Computed values

- MnFe5N2 (C2): r2SCAN formation energy -0.1 eV per atom
- MnCoNi2 (P4/mmm): r2SCAN formation energy -0.1 eV per atom
- tetragonal Nb$_{4}$Co$_{5}$Ni$_{2}$Ga$_{4}$ (I-42m, #121): r2SCAN formation energy -0.3 eV per atom
- SrSnS3 (Pnma): r2SCAN formation energy -1.3 eV per atom